Simulation summary

formula, space group, system, theory, remark, result, measured
icosahedral boron arsenide (B6As), -, "tellurium dopant on an arsenic site (Te_As), 1 in 4", r²SCAN, doubtful: it includes the strain energy of another functional's geometry, substitution energy E_sub 3.18 eV, -
CsKPtC2, P3m1, -, GGA-PBE, doubtful, mean high-frequency relative permittivity 6.745, -
24R-SiC, R3m, -, DFT-LDA, -, computed largest spacing between adjacent energy levels near the Fermi level 1.684 eV; computed E_gap (HOMO-LUMO) 1.684 eV, "band gap 2.73 eV (24R, indirect, exciton energy gap, free-exciton binding energy not added, low temperature, optical absorption and luminescence)"
Nb2CN, P-3m1, -, GGA-PBEsol, -, volume per atom 10.7 Å³/atom, -